DFT results

[r2SCAN meta-GGA] MgScCu4 (space group F-43m, cubic), under uniaxial strain of +1% in the [111] direction: volume = 14 Å³/atom
[SevenNet-0 (machine-learned potential)] Ba2NiCu (space group R3m): volume = 35 Å³/atom
[HSE12s] Sc4PdNi2Cu (space group R-3m, rhombohedral): volume = 17 Å³/atom
[DFT (PBEsol)] YGaCO (space group R-3m, rhombohedral): volume = 13 Å³/atom
[HSE06 hybrid DFT] CaSc2Pt3 (space group P4/mmm): volume = 19 Å³/atom
[HSEsol] CuGa4AlTe8 (space group P-42m, tetragonal): volume = 29 Å³/atom
[r2SCAN+SOC] Nb2Pt (space group I4/mcm, tetragonal): volume = 18 Å³/atom
[DFT-LDA] Li4SrAs2 (space group R-3m, rhombohedral): volume = 18 Å³/atom
[r2SCAN meta-GGA] Ga7NSb6 (space group R3m, rhombohedral): volume = 26 Å³/atom
[r2SCAN meta-GGA] Cd2SrAs2 (space group P-3m1, trigonal): volume = 26 Å³/atom
[r2SCAN meta-GGA] TaGe (space group I41md): volume = 18 Å³/atom
[MACE-MPA-0+D3(BJ) (machine-learned potential)] antiperovskite Sr3SnO (space group Pm-3m, cubic), under uniaxial strain of +1.6% in the [001] direction: volume = 27 Å³/atom